r2SCAN meta-GGA predicts that an In atom (bonded to 5 O at 2.06 to 2.33 Å) in reduced-density amorphous InGaZnO4 (ρ = 5.24 g cm⁻³) (pristine, quenched model 5) (remark: such values missed their lab check, which had only other elements; a learned potential made the glass; the sign means little, as η is near 1) has a ¹¹⁵In NQCC (C_Q) of -244 MHz and an asymmetry parameter η of the electric field gradient tensor of 0.91.
HSE06 on r²SCAN geometries predicts that an In atom (bonded to 4 O and 1 H; to 6 O without the defect; 1.81 Å from the defect) at an O vacancy holding one H (charge -1; as H on metal; the missing O was bonded to 1 In, 1 Ga and 1 Zn; nearest metals In at 2.0 Å, Zn at 2.1 Å, Ga at 2.6 Å, Ga at 3.2 Å and Zn at 3.5 Å) in amorphous 1:2:1 indium-gallium-zinc oxide (remark: such values missed their lab check, which had only other elements; a learned potential made the glass; metals trap two of the electrons, and in HSE06 such forms are almost never as stable as charge +1; includes a lasting rearrangement of the glass) has a ¹¹⁵In NQCC (C_Q) of 223 MHz.
HSE06 on r²SCAN geometries gives an In atom (bonded to 5 O at 2.08 to 2.21 Å) in amorphous In-Ga-Zn oxide (In:Ga:Zn = 4:1:1) (defect-free, quenched sample 2) (remark: such values missed their lab check, which had only other elements; a learned potential made the glass; the sign means little, as η is near 1) a ¹¹⁵In NQCC (C_Q) of 198 MHz.
HSE06 on r²SCAN geometries gives an In atom (bonded to 4 O at 2.02 to 2.11 Å) in amorphous 3:1:1 indium-gallium-zinc oxide (pristine, quenched model 3) (remark: such values missed their lab check, which had only other elements; a learned potential made the glass) a ¹¹⁵In NQCC (C_Q) of 235 MHz.
LAK on r²SCAN geometries predicts that an In atom (bonded to 6 O at 2.07 to 2.25 Å) in amorphous 3:1:2 indium-gallium-zinc oxide (pristine, quenched model 5) (remark: such values missed their lab check, which had only other elements; a learned potential made the glass) has a ¹¹⁵In NQCC (C_Q) of -201 MHz.
LAK on r²SCAN geometries predicts that an In atom (bonded to 5 O; 2.87 Å from the defect) at an O vacancy holding two H (charge +2; as one H on metal and a hydroxyl; the missing O was bonded to 3 In and 1 Zn; nearest metals Zn at 1.9 Å, In at 2.0 Å, In at 2.3 Å, In at 2.9 Å and Zn at 3.7 Å) in amorphous 1:1:2 indium-gallium-zinc oxide (remark: such values missed their lab check, which had only other elements; a learned potential made the glass) has a ¹¹⁵In NQCC (C_Q) of 278 MHz.
r2SCAN meta-GGA gives an In atom (bonded to 5 O; to 6 O without the defect; 2.66 Å from the defect) at an O vacancy (charge 0; the missing O was bonded to 1 In and 2 Ga; nearest metals Ga at 1.6 Å, Ga at 1.6 Å, In at 2.7 Å, Ga at 3.2 Å and Zn at 3.3 Å) in amorphous 2:1:2 indium-gallium-zinc oxide (remark: such values missed their lab check, which had only other elements; a learned potential made the glass) a ¹¹⁵In NQCC (C_Q) of 281 MHz and an asymmetry parameter η of the electric field gradient tensor of 0.61.
r2SCAN meta-GGA predicts that an In atom (bonded to 5 O at 2.06 to 2.24 Å) in amorphous 4:2:3 indium-gallium-zinc oxide (pristine, quenched model 2) (remark: such values missed their lab check, which had only other elements; a learned potential made the glass) has a ¹¹⁵In NQCC (C_Q) of 241 MHz and an asymmetry parameter η of the electric field gradient tensor of 0.36.